Relaxed structures from a DFT study of these cases:
- an O vacancy with added N near the interface of amorphous Hf0.5Zr0.5O2 on amorphous SiO2
- an O vacancy near the interface of amorphous Hf0.5Zr0.5O2 on amorphous SiO2

They can include metastable forms and reference structures, such as a clean host or a free molecule. Learned potentials proposed many of the starting structures, and made any amorphous part.

A periodic cell (Hf20NO149Si35Zr20, charge +3, net moment 2 μB), relaxed in r2SCAN:
225
Lattice="11 0 0 0 11 0 0 0 24.4819" pbc="T T T"
O 7.017 3.644 0.125
Hf 8.008 7.327 0.064
Si 7.989 2.331 0.152
Zr 3.233 10.758 0.159
O 0.651 8.658 0.386
O 1.163 3.264 0.512
Hf 4.318 7.621 0.793
O 7.033 1.21 0.926
O 9.323 2.75 1.017
Zr 10.618 4.664 1.078
O 6.24 8.006 1.21
Hf 10.769 10.278 1.202
O 1.563 0.239 1.271
O 8.712 5.793 1.358
O 9.025 8.675 1.378
Zr 7.271 10.042 1.461
O 3.972 0.854 1.81
O 3.323 9.206 1.899
O 9.089 0.129 2.004
Zr 2.247 2.131 1.994
O 0.623 5.964 2.282
O 4.253 3.332 2.387
O 3.464 6.688 2.412
Hf 5.713 1.914 2.556
O 7.421 2.972 2.927
O 0.262 9.103 2.909
O 5.832 10.754 2.896
O 0.274 1.636 2.975
Hf 7.89 4.958 3.038
Hf 9.301 1.906 3.052
O 9.83 4.144 3.173
Hf 1.726 7.665 3.172
O 7.599 9.176 3.336
O 1.73 3.615 3.368
Zr 9.395 8.296 3.415
Zr 3.983 5.014 3.535
O 5.975 5.465 3.521
Zr 3.751 10.453 3.469
O 2.683 1.092 3.952
O 8.354 6.626 4.178
Zr 0.384 5.052 4.3
O 8.281 0.632 4.4
O 5.531 1.627 4.548
O 0.007 7.177 4.491
O 2.828 8.739 4.506
O 2.239 6.007 4.597
Zr 6.732 10.177 4.846
Hf 1.165 2.07 4.896
O 10.044 2.388 5.208
O 3.9 3.813 5.245
O 7.6 4.396 5.341
O 4.702 10.233 5.283
O 6.195 8.205 5.416
O 9.309 9.09 5.399
O 0.373 0.18 5.475
O 4.534 6.261 5.543
Zr 6.622 6.233 5.562
O 1.291 3.886 5.846
O 10.185 5.311 5.991
Zr 9.341 0.386 6.088
Hf 4.507 2.113 6.127
Hf 4.205 8.311 6.06
Zr 9.987 7.378 6.308
Zr 9.011 3.691 6.491
Hf 2.822 5.173 6.502
O 2.403 1.494 6.61
O 7.431 10.624 6.745
O 8.137 6.719 7.029
Zr 1.272 10.507 7.102
O 8.514 1.848 7.24
O 0.507 8.406 7.189
O 6.043 2.824 7.326
O 2.902 9.406 7.322
O 3.404 6.886 7.626
O 4.745 0.747 7.773
O 3.589 3.722 7.787
O 1.254 5.703 7.93
O 5.205 8.774 7.88
O 10.451 10.9 7.913
O 5.934 5.712 8.073
Zr 6.882 0.93 8.259
O 0.561 2.998 8.55
O 9.09 4.267 8.499
Zr 2.329 2.27 8.611
Hf 1.706 7.616 8.67
O 2.185 0.279 8.933
Hf 7.909 6.026 8.949
Hf 4.069 10.226 8.925
Hf 5.388 3.779 8.989
O 9.88 6.651 9.248
Hf 5.014 7.331 9.184
Zr 0.091 4.753 9.383
O 6.128 10.433 9.602
O 8.591 1.016 9.699
O 6.989 7.617 9.727
O 3.271 8.394 9.7
O 6.334 2.21 9.847
O 0.488 9.054 9.835
Zr 10.297 10.843 9.921
O 3.826 2.618 10.084
O 7.017 4.569 10.106
O 4.213 5.431 10.1
O 1.151 6.518 10.426
Hf 8.209 2.901 10.486
O 9.132 9.354 10.82
Zr 10.397 7.687 10.926
O 0.204 1.181 10.986
O 9.919 3.876 10.996
O 1.441 4.07 10.99
Zr 7.082 9.362 11.021
O 5.12 8.356 11.23
O 3.883 10.672 11.227
N 3.862 5.42 11.304
Hf 4.074 1.609 11.743
O 8.803 6.674 11.783
Hf 0.256 2.799 12.107
Si 4.131 9.286 12.127
O 7.199 10.902 12.228
Hf 1.833 5.673 12.287
O 8.118 2.363 12.362
O 2.395 2.111 12.641
O 0.395 7.083 12.744
O 2.768 8.734 12.818
O 5.585 1.878 12.889
O 7.088 8.142 12.993
Si 7.11 1.289 13.053
Si 8.233 6.982 13.247
O 5.054 9.709 13.421
O 0.757 4.417 13.539
O 3.059 6.172 13.735
O 0.219 1.825 13.878
O 2.101 10.907 13.927
Si 1.758 1.456 14.056
O 7.637 5.758 14.101
O 9.354 7.77 14.138
Si 6.079 8.704 14.2
Si 10.922 7.466 14.289
Si 2.208 9.352 14.257
O 7.474 1.034 14.598
O 0.751 8.785 14.633
O 5.299 7.383 14.672
O 9.515 4.183 14.923
O 4.861 4.715 14.941
Si 4.188 6.195 14.881
Si 0.07 4.621 15.047
O 2.616 2.135 15.201
O 7.063 9.489 15.199
O 0.219 6.231 15.263
Si 8.153 4.923 15.412
O 3.161 9.128 15.521
Si 7.705 10.913 15.732
O 7.051 3.878 15.954
Si 5.449 3.876 16.218
O 9.261 10.905 16.201
O 4.899 2.357 16.347
O 0.714 3.89 16.304
O 3.535 6.448 16.338
Si 3.387 1.853 16.601
O 8.527 5.971 16.591
O 3.222 0.311 16.975
O 0.352 1.326 17.004
Si 3.46 9.727 17.003
O 6.913 0.251 17.09
O 5.007 9.529 17.32
Si 9.99 0.573 17.503
Si 0.952 2.782 17.475
O 4.918 4.594 17.58
O 2.551 2.691 17.702
Si 4.313 6.095 17.718
O 5.622 7.016 17.865
O 2.615 8.965 18.13
Si 6.229 10.208 18.1
Si 8.909 5.801 18.16
O 9.114 1.714 18.27
O 8.866 4.243 18.517
O 10.31 6.528 18.496
O 7.172 8.964 18.551
O 10.26 10.447 18.634
O 0.226 3.185 18.857
O 3.29 6.458 18.907
Si 6.638 7.502 19.008
Si 9.637 2.987 19.135
O 7.851 6.488 19.134
O 5.832 0.03 19.428
Si 2.662 7.902 19.354
O 1.175 7.715 19.843
Si 10.663 7.221 19.92
Si 9.763 10.134 20.151
O 9.78 8.529 20.309
O 5.95 7.47 20.46
O 8.28 10.691 20.475
O 3.557 8.468 20.602
Si 6.813 0.326 20.676
O 9.382 2.809 20.722
O 6.928 1.915 20.904
O 10.466 6.116 21.105
O 10.763 10.888 21.196
Si 4.658 7.578 21.403
Si 8.087 2.727 21.682
O 3.947 6.183 21.79
O 6.097 10.685 21.977
O 7.565 4.202 22.074
Si 0.316 0.329 22.636
O 0.896 1.862 22.635
O 1.005 7.48 22.602
Si 10.638 6.548 22.657
O 2.481 4.104 22.828
O 5.266 8.292 22.757
O 5.066 4.124 22.949
Si 3.775 5.1 22.992
O 1.617 10.28 22.96
O 8.387 1.962 23.104
O 9.374 7.386 23.17
Si 6.058 9.653 23.179
Si 6.575 4.55 23.311
Si 1.875 2.788 23.546
Si 1.506 8.676 23.524
O 10.791 5.329 23.731
O 6.712 6.085 23.714
O 10.352 0.043 23.88
O 3.073 8.662 23.946
O 7.493 9.346 23.871
O 3.008 1.79 24.17
O 3.778 5.943 24.368
O 5.232 10.257 24.459

A periodic cell (Hf20NO149Si35Zr20, charge +3, net moment 2 μB), relaxed in r2SCAN:
225
Lattice="11 0 0 0 11 0 0 0 24.4819" pbc="T T T"
Hf 8.01 7.348 0.04
O 7.006 3.663 0.119
Si 7.971 2.337 0.153
Zr 3.222 10.726 0.208
O 0.666 8.628 0.412
O 1.153 3.256 0.524
O 7.016 1.211 0.926
Hf 4.309 7.591 0.855
O 9.297 2.761 1.031
Zr 10.621 4.668 1.074
O 6.232 8 1.239
Hf 10.748 10.245 1.202
O 1.528 0.226 1.298
O 8.712 5.76 1.262
O 9.011 8.667 1.402
Zr 7.258 10.038 1.485
O 3.955 0.821 1.846
O 3.306 9.196 1.944
O 9.089 0.135 2.019
Zr 2.236 2.117 2.006
O 0.578 5.991 2.311
O 4.224 3.287 2.374
O 3.417 6.679 2.444
Hf 5.69 1.89 2.595
O 7.397 2.944 2.93
Hf 7.84 4.929 2.891
O 0.24 9.112 2.941
O 5.819 10.762 2.94
O 0.265 1.705 2.998
Hf 9.288 1.912 3.065
O 9.783 4.166 3.162
Hf 1.71 7.679 3.22
O 1.776 3.665 3.362
O 5.912 5.429 3.421
O 7.598 9.21 3.366
Zr 3.886 4.952 3.512
Zr 9.386 8.31 3.461
Zr 3.721 10.451 3.523
O 2.634 1.084 3.953
O 8.275 6.601 4.025
Zr 0.335 5.081 4.307
O 8.267 0.64 4.431
O 5.495 1.652 4.608
O 2.205 6.025 4.617
O 10.962 7.197 4.553
O 2.81 8.744 4.557
Hf 1.147 2.1 4.91
Zr 6.713 10.205 4.884
O 10.004 2.421 5.22
O 3.893 3.841 5.261
O 7.469 4.383 5.341
O 4.681 10.244 5.327
Zr 6.604 6.263 5.355
O 6.183 8.251 5.431
O 0.333 0.227 5.496
O 9.232 9.035 5.467
O 4.541 6.286 5.573
O 1.261 3.917 5.839
O 10.088 5.329 5.934
Zr 9.311 0.456 6.137
Hf 4.217 8.319 6.123
Hf 4.507 2.172 6.212
Zr 9.934 7.363 6.401
Zr 8.918 3.729 6.472
Hf 2.8 5.204 6.514
O 2.42 1.527 6.599
O 7.388 10.688 6.807
O 7.984 6.652 6.996
Zr 1.246 10.522 7.105
O 0.464 8.466 7.186
O 8.492 1.892 7.292
O 2.868 9.404 7.348
O 6.046 2.824 7.527
O 3.366 6.888 7.672
O 4.731 0.754 7.806
O 3.573 3.751 7.792
O 1.155 5.774 7.841
O 10.422 10.938 7.927
O 5.162 8.757 7.962
Zr 6.852 0.941 8.328
O 9.13 4.404 8.396
O 5.729 5.688 8.428
O 0.513 3.04 8.493
Zr 2.273 2.296 8.615
Hf 1.678 7.665 8.64
O 2.151 0.294 8.909
Hf 7.827 6.029 8.942
Hf 4.03 10.233 8.956
Hf 5.309 3.763 9.156
O 9.792 6.764 9.162
Zr 0.016 4.788 9.296
Hf 4.941 7.351 9.338
O 6.117 10.441 9.619
O 8.521 1.033 9.757
O 6.964 7.632 9.786
O 3.197 8.453 9.751
O 0.455 9.099 9.825
Zr 10.292 10.855 9.927
O 3.695 2.67 10.045
O 7.133 4.436 10.054
O 6.127 2.146 10.217
O 1.068 6.548 10.336
Hf 8.171 2.821 10.685
N 3.865 5.737 10.78
O 0.249 1.19 10.928
O 1.484 4.132 10.89
Zr 10.36 7.709 10.89
O 9.12 9.39 10.859
O 9.93 3.784 10.95
Zr 7.077 9.395 11.049
O 4.732 4.936 11.174
O 5.117 8.405 11.274
O 3.94 10.715 11.264
Hf 4.345 1.653 11.64
O 8.819 6.639 11.756
Hf 0.398 2.823 12.027
Hf 1.889 5.73 12.144
Si 4.154 9.34 12.186
O 7.157 10.943 12.266
O 2.573 2.096 12.524
O 8.099 2.375 12.559
O 0.454 7.114 12.682
O 2.796 8.747 12.841
O 7.133 8.15 12.992
O 5.581 1.875 13.107
Si 7.092 1.27 13.203
Si 8.265 6.969 13.225
O 0.841 4.466 13.44
O 3.243 6.078 13.517
O 5.093 9.704 13.483
O 0.389 1.883 13.794
O 2.176 10.928 13.942
Si 1.934 1.5 13.951
O 7.664 5.747 14.073
O 9.406 7.746 14.092
Si 10.98 7.469 14.238
Si 6.12 8.671 14.222
Si 2.236 9.377 14.271
O 5.352 7.331 14.641
O 0.772 8.804 14.611
O 7.511 0.942 14.709
O 9.586 4.196 14.814
Si 4.264 6.112 14.766
O 4.955 4.647 14.873
Si 0.147 4.622 14.955
O 2.753 2.19 15.12
O 0.305 6.23 15.197
O 7.099 9.402 15.267
Si 8.224 4.897 15.358
O 3.19 9.112 15.527
Si 7.753 10.813 15.823
O 7.134 3.848 15.923
Si 5.528 3.842 16.178
O 0.751 3.868 16.223
O 3.538 6.359 16.193
O 9.318 10.826 16.254
O 4.987 2.325 16.363
Si 3.449 1.867 16.548
O 8.615 5.937 16.536
O 3.22 0.328 16.914
O 0.392 1.315 16.985
Si 3.451 9.748 17
O 6.982 0.166 17.184
Si 0.994 2.783 17.416
O 4.979 9.559 17.396
Si 10.054 0.546 17.524
O 4.964 4.596 17.51
O 2.594 2.709 17.633
Si 4.298 6.075 17.605
O 5.583 7.029 17.789
Si 8.938 5.773 18.117
O 2.558 8.982 18.09
Si 6.218 10.18 18.19
O 9.18 1.686 18.296
O 8.914 4.217 18.485
O 10.312 6.528 18.495
O 7.111 8.914 18.665
O 10.334 10.433 18.665
O 0.282 3.199 18.806
O 3.246 6.444 18.771
O 7.822 6.426 19.044
Si 6.589 7.415 18.985
Si 9.702 2.983 19.125
Si 2.654 7.883 19.279
O 5.843 0.04 19.5
O 1.192 7.686 19.842
Si 10.675 7.209 19.918
Si 9.797 10.122 20.167
O 9.794 8.516 20.32
O 5.905 7.238 20.43
O 3.599 8.442 20.491
O 8.318 10.698 20.482
Si 6.866 0.369 20.705
O 9.458 2.845 20.724
O 7.009 1.962 20.869
O 10.477 6.105 21.105
O 10.803 10.86 21.217
Si 4.644 7.555 21.363
Si 8.154 2.765 21.677
O 3.856 6.232 21.85
O 7.627 4.235 22.084
O 6.175 10.804 22.053
O 1.016 7.479 22.603
O 5.284 8.367 22.638
Si 0.342 0.305 22.657
O 0.919 1.838 22.656
Si 10.654 6.541 22.654
O 2.505 4.085 22.866
O 5.095 4.158 22.882
Si 3.784 5.101 23.014
O 1.643 10.258 23.003
O 8.406 1.988 23.107
O 9.393 7.385 23.17
Si 6.058 9.687 23.173
Si 6.596 4.576 23.289
Si 1.886 2.771 23.573
Si 1.526 8.647 23.552
O 10.822 5.327 23.729
O 6.705 6.114 23.695
O 10.354 0.017 23.881
O 7.48 9.346 23.888
O 3.094 8.614 23.981
O 3.004 1.772 24.223
O 3.829 5.898 24.421
O 5.219 10.241 24.471

A periodic cell (Hf20NO149Si35Zr20, charge +3, net moment 2 μB), relaxed in r2SCAN:
225
Lattice="11 0 0 0 11 0 0 0 24.4819" pbc="T T T"
O 7.017 3.645 0.125
Hf 8.008 7.328 0.065
Si 7.989 2.332 0.153
Zr 3.233 10.759 0.16
O 0.651 8.659 0.386
O 1.164 3.265 0.513
Hf 4.318 7.622 0.794
O 7.033 1.211 0.926
O 9.323 2.752 1.017
Zr 10.619 4.665 1.079
O 6.24 8.007 1.212
Hf 10.77 10.279 1.203
O 1.563 0.24 1.271
O 8.713 5.794 1.357
O 9.025 8.676 1.379
Zr 7.272 10.043 1.462
O 3.972 0.855 1.811
O 3.323 9.207 1.9
O 9.089 0.131 2.004
Zr 2.247 2.131 1.995
O 0.624 5.965 2.283
O 4.253 3.332 2.388
O 3.465 6.689 2.413
Hf 5.713 1.915 2.557
O 7.421 2.972 2.927
O 0.263 9.104 2.91
O 5.833 10.755 2.897
O 0.274 1.637 2.976
Hf 7.89 4.958 3.037
Hf 9.301 1.907 3.053
O 9.831 4.145 3.174
Hf 1.727 7.666 3.174
O 7.6 9.178 3.337
O 1.731 3.616 3.37
Zr 9.396 8.298 3.417
Zr 3.983 5.014 3.535
O 5.975 5.466 3.52
Zr 3.751 10.454 3.47
O 2.682 1.092 3.951
O 8.354 6.628 4.176
Zr 0.384 5.053 4.301
O 8.283 0.634 4.402
O 5.532 1.627 4.549
O 0.008 7.179 4.493
O 2.829 8.74 4.507
O 2.24 6.008 4.599
Zr 6.732 10.18 4.848
Hf 1.165 2.071 4.898
O 10.044 2.391 5.21
O 3.901 3.814 5.247
O 7.601 4.398 5.339
O 4.703 10.234 5.284
O 6.197 8.208 5.418
O 9.309 9.09 5.401
O 0.373 0.182 5.477
O 4.537 6.263 5.544
Zr 6.624 6.236 5.557
O 1.292 3.887 5.848
O 10.186 5.313 5.991
Zr 9.341 0.389 6.091
Hf 4.511 2.116 6.129
Hf 4.207 8.313 6.061
Zr 9.987 7.378 6.31
Zr 9.01 3.694 6.492
Hf 2.823 5.174 6.503
O 2.405 1.494 6.609
O 7.431 10.628 6.746
O 8.136 6.715 7.03
Zr 1.272 10.505 7.102
O 8.515 1.851 7.244
O 0.508 8.404 7.191
O 6.045 2.827 7.327
O 2.903 9.405 7.322
O 3.405 6.885 7.629
O 4.745 0.748 7.773
O 3.59 3.725 7.79
O 1.255 5.702 7.933
O 5.206 8.775 7.883
O 10.451 10.898 7.914
O 5.931 5.711 8.082
Zr 6.881 0.934 8.261
O 9.094 4.269 8.5
Zr 2.332 2.267 8.609
O 0.564 2.995 8.556
Hf 1.709 7.615 8.674
O 2.183 0.276 8.932
Hf 4.072 10.225 8.926
Hf 5.386 3.787 8.994
Hf 7.912 6.028 8.953
Hf 5.013 7.324 9.188
O 9.884 6.651 9.253
Zr 0.093 4.751 9.385
O 6.128 10.436 9.603
O 8.592 1.016 9.701
O 6.99 7.619 9.726
O 3.271 8.398 9.7
O 6.335 2.215 9.849
O 0.489 9.052 9.838
Zr 10.298 10.841 9.922
O 3.825 2.608 10.082
O 7.024 4.571 10.11
N 4.188 5.43 10.227
O 1.159 6.517 10.432
Hf 8.21 2.899 10.489
O 9.133 9.353 10.823
Zr 10.399 7.687 10.93
O 0.204 1.178 10.99
O 9.921 3.875 10.998
O 1.444 4.07 10.995
Zr 7.082 9.362 11.02
O 5.121 8.36 11.232
O 3.883 10.673 11.229
O 3.881 5.364 11.414
Hf 4.075 1.609 11.745
O 8.803 6.673 11.783
Hf 0.258 2.797 12.107
Si 4.132 9.288 12.129
O 7.2 10.901 12.23
Hf 1.832 5.669 12.289
O 8.119 2.361 12.365
O 2.395 2.111 12.643
O 0.396 7.074 12.748
O 2.768 8.736 12.819
O 5.586 1.878 12.891
O 7.089 8.142 12.994
Si 7.11 1.288 13.055
Si 8.233 6.982 13.247
O 5.054 9.709 13.424
O 0.757 4.421 13.54
O 3.058 6.175 13.733
O 0.22 1.828 13.881
O 2.099 10.907 13.93
Si 1.759 1.457 14.058
O 7.638 5.759 14.102
O 9.356 7.769 14.137
Si 6.079 8.703 14.201
Si 10.923 7.464 14.292
Si 2.209 9.352 14.257
O 7.474 1.032 14.601
O 0.752 8.783 14.633
O 5.3 7.382 14.672
O 9.515 4.183 14.925
O 4.859 4.714 14.94
Si 4.187 6.195 14.88
Si 0.07 4.621 15.05
O 2.618 2.135 15.203
O 7.063 9.487 15.201
O 0.218 6.231 15.269
Si 8.153 4.924 15.414
O 3.162 9.129 15.521
Si 7.705 10.911 15.734
O 7.05 3.879 15.955
Si 5.449 3.876 16.217
O 9.261 10.903 16.203
O 4.9 2.357 16.347
O 0.715 3.887 16.305
O 3.535 6.448 16.337
Si 3.389 1.853 16.602
O 8.527 5.972 16.593
O 3.225 0.31 16.976
O 0.353 1.324 17.006
Si 3.46 9.727 17.004
O 6.913 0.249 17.092
O 5.006 9.526 17.324
Si 9.99 0.571 17.504
Si 0.954 2.78 17.476
O 4.916 4.593 17.579
O 2.552 2.69 17.703
Si 4.313 6.095 17.717
O 5.624 7.013 17.863
O 2.612 8.966 18.13
Si 6.229 10.206 18.103
Si 8.91 5.801 18.161
O 9.115 1.713 18.272
O 8.869 4.242 18.515
O 10.31 6.529 18.497
O 7.173 8.962 18.552
O 10.26 10.446 18.636
O 0.228 3.183 18.858
O 3.291 6.46 18.907
Si 6.639 7.499 19.009
Si 9.639 2.986 19.136
O 7.851 6.486 19.137
O 5.832 0.027 19.431
Si 2.662 7.903 19.354
O 1.176 7.713 19.844
Si 10.664 7.22 19.922
Si 9.764 10.134 20.153
O 9.782 8.529 20.312
O 5.949 7.469 20.459
O 8.28 10.69 20.477
O 3.557 8.47 20.601
Si 6.814 0.327 20.678
O 9.383 2.811 20.723
O 6.931 1.916 20.902
O 10.467 6.115 21.106
O 10.764 10.89 21.196
Si 4.658 7.579 21.403
Si 8.088 2.729 21.682
O 3.945 6.186 21.791
O 6.098 10.69 21.981
O 7.566 4.203 22.074
Si 0.317 0.33 22.637
O 0.897 1.863 22.636
O 1.006 7.481 22.602
Si 10.639 6.548 22.658
O 2.482 4.106 22.83
O 5.267 8.295 22.756
O 5.066 4.126 22.948
Si 3.776 5.102 22.993
O 1.618 10.281 22.96
O 8.387 1.963 23.104
O 9.375 7.387 23.171
Si 6.058 9.654 23.18
Si 6.576 4.552 23.311
Si 1.876 2.789 23.548
Si 1.506 8.677 23.525
O 10.792 5.329 23.732
O 6.713 6.087 23.714
O 10.353 0.044 23.88
O 3.074 8.663 23.947
O 7.493 9.347 23.872
O 3.009 1.791 24.171
O 3.779 5.944 24.369
O 5.232 10.256 24.462

A periodic cell (Hf20NO149Si35Zr20, charge +2, net moment 1 μB), relaxed in r2SCAN:
225
Lattice="11 0 0 0 11 0 0 0 24.4819" pbc="T T T"
O 7.009 3.66 0.106
Hf 8.005 7.35 0.08
Si 7.966 2.334 0.18
Zr 3.24 10.725 0.257
O 0.69 8.628 0.464
O 1.149 3.265 0.551
Hf 4.298 7.572 0.897
O 7.016 1.219 0.964
O 9.286 2.762 1.066
Zr 10.592 4.657 1.118
O 6.218 7.991 1.242
O 1.532 0.219 1.339
O 8.673 5.772 1.339
Hf 10.752 10.24 1.262
O 9.004 8.67 1.435
Zr 7.257 10.056 1.517
O 3.959 0.829 1.893
O 9.076 0.128 2.049
O 3.351 9.215 1.955
Zr 2.226 2.118 2.051
O 0.545 5.978 2.337
O 4.206 3.292 2.447
O 3.39 6.672 2.47
Hf 5.67 1.899 2.703
O 0.236 1.689 3.018
O 7.378 2.955 2.983
Hf 7.819 4.952 2.996
O 0.213 9.092 2.986
O 5.83 10.777 2.993
Hf 9.263 1.91 3.104
O 9.763 4.154 3.202
Hf 1.677 7.656 3.271
O 1.74 3.653 3.385
O 7.561 9.168 3.381
O 5.894 5.421 3.526
Zr 9.351 8.28 3.508
Zr 3.872 4.964 3.589
Zr 3.718 10.448 3.558
O 2.597 1.062 3.99
O 8.263 6.583 4.143
Zr 0.305 5.064 4.347
O 8.234 0.62 4.45
O 2.17 6.021 4.631
O 10.94 7.177 4.592
O 2.784 8.741 4.574
O 5.395 1.671 4.694
Hf 1.114 2.086 4.946
Zr 6.72 10.138 4.94
O 9.971 2.401 5.247
O 3.842 3.854 5.33
O 4.695 10.171 5.326
O 7.478 4.348 5.413
O 0.299 0.213 5.506
Zr 6.564 6.199 5.538
O 6.19 8.187 5.496
O 9.207 9.039 5.482
O 4.477 6.283 5.597
O 1.223 3.916 5.832
O 10.067 5.304 6.004
Zr 9.276 0.427 6.154
Hf 4.209 8.298 6.156
Hf 4.424 2.193 6.334
Zr 8.927 3.703 6.545
Zr 9.94 7.347 6.452
Hf 2.744 5.195 6.568
O 2.346 1.543 6.672
O 7.393 10.659 6.846
O 8.028 6.683 7.039
Zr 1.254 10.539 7.109
O 0.427 8.528 7.199
O 8.409 1.88 7.284
O 2.836 9.354 7.364
O 4.78 0.625 7.703
O 5.896 2.859 7.651
O 1.058 5.875 7.737
O 3.362 6.84 7.744
O 3.385 3.769 7.903
O 10.415 10.963 7.947
O 5.135 8.726 7.991
O 5.815 5.712 8.241
Zr 6.79 0.991 8.338
O 0.343 3.126 8.278
O 8.958 4.323 8.537
Hf 1.676 7.702 8.611
Zr 2.061 2.298 8.785
O 2.16 0.261 8.883
Hf 7.788 6.051 8.987
Hf 4.036 10.228 8.972
O 9.805 6.76 9.121
Zr 10.969 4.808 9.222
Hf 5.166 3.895 9.302
Hf 4.896 7.278 9.361
O 6.115 10.479 9.635
O 8.54 1.113 9.769
O 6.919 7.645 9.783
O 3.196 8.449 9.773
O 0.463 9.109 9.842
O 3.72 2.39 9.924
Zr 10.265 10.889 9.913
O 6.138 2.224 10.248
O 6.956 4.593 10.212
O 1.107 6.493 10.254
N 3.923 5.527 10.529
O 0.398 1.315 10.647
Hf 8.134 2.957 10.615
O 1.506 3.987 10.626
O 9.13 9.363 10.819
Zr 10.417 7.684 10.873
O 9.941 3.869 10.957
Zr 7.09 9.393 11.021
O 5.13 8.396 11.279
O 3.996 10.739 11.291
O 4.214 4.509 11.355
Hf 4.391 1.686 11.655
O 8.816 6.606 11.653
Hf 0.381 2.836 11.937
Hf 2.14 5.621 11.924
Si 4.205 9.361 12.192
O 7.257 10.924 12.253
O 2.585 2.081 12.487
O 8.179 2.379 12.472
O 0.609 7.024 12.567
O 2.847 8.79 12.837
O 7.198 8.148 12.965
O 5.677 1.846 13.109
Si 8.321 6.951 13.139
Si 7.197 1.27 13.155
O 0.98 4.394 13.318
O 3.296 6.179 13.423
O 5.167 9.713 13.478
O 0.356 1.83 13.669
Si 1.911 1.494 13.887
O 9.533 7.702 13.924
O 7.721 5.762 14.032
O 2.14 10.926 13.959
Si 0.107 7.386 14.096
Si 6.194 8.672 14.197
Si 2.268 9.375 14.259
O 9.644 4.173 14.641
O 5.417 7.342 14.627
O 0.832 8.729 14.562
O 7.659 0.943 14.66
Si 4.296 6.146 14.681
Si 0.221 4.564 14.809
O 4.976 4.67 14.776
O 2.705 2.198 15.073
O 0.382 6.159 15.083
O 7.173 9.401 15.247
Si 8.302 4.858 15.266
O 3.223 9.142 15.522
O 7.169 3.838 15.814
Si 7.815 10.821 15.795
O 0.73 3.822 16.131
Si 5.559 3.865 16.074
O 3.555 6.366 16.11
O 4.976 2.362 16.272
O 9.36 10.795 16.296
Si 3.442 1.9 16.485
O 8.744 5.829 16.486
O 3.224 0.368 16.895
O 0.416 1.308 16.989
Si 3.46 9.787 16.992
O 6.995 0.197 17.126
Si 0.996 2.798 17.367
O 5.029 4.638 17.412
O 4.984 9.618 17.407
Si 4.317 6.098 17.521
Si 10.095 0.532 17.55
O 2.602 2.757 17.575
O 5.567 7.092 17.735
Si 8.963 5.733 18.09
O 2.567 9.001 18.074
Si 6.248 10.228 18.163
O 9.212 1.671 18.317
O 8.875 4.199 18.544
O 10.331 6.472 18.522
O 7.123 8.946 18.633
O 3.254 6.44 18.691
O 10.404 10.439 18.701
O 0.283 3.24 18.751
O 7.817 6.452 18.92
Si 6.589 7.445 18.927
Si 9.721 2.98 19.137
Si 2.673 7.871 19.238
O 5.906 0.088 19.48
O 1.222 7.647 19.827
Si 10.702 7.179 19.932
Si 9.845 10.109 20.192
O 9.831 8.499 20.314
O 5.928 7.232 20.381
O 3.627 8.42 20.446
O 8.361 10.683 20.482
Si 6.918 0.373 20.705
O 9.521 2.83 20.745
O 7.076 1.964 20.877
O 10.493 6.105 21.142
Si 4.674 7.551 21.335
O 10.831 10.835 21.265
Si 8.212 2.761 21.701
O 3.884 6.235 21.842
O 6.219 10.805 22.043
O 7.675 4.233 22.087
O 1.015 7.488 22.641
O 5.305 8.388 22.593
Si 0.36 0.296 22.708
O 0.933 1.832 22.694
Si 10.649 6.552 22.695
O 2.528 4.079 22.886
O 5.125 4.166 22.851
Si 3.81 5.101 23.011
O 1.664 10.255 23.049
O 8.437 1.986 23.136
O 9.391 7.404 23.2
Si 6.072 9.695 23.171
Si 6.624 4.577 23.278
Si 1.896 2.776 23.613
Si 1.541 8.644 23.599
O 6.736 6.115 23.677
O 10.796 5.336 23.771
O 10.37 0.003 23.926
O 7.478 9.346 23.914
O 3.113 8.598 24.007
O 3.008 1.778 24.27
O 3.86 5.889 24.42
O 5.224 10.27 24.449
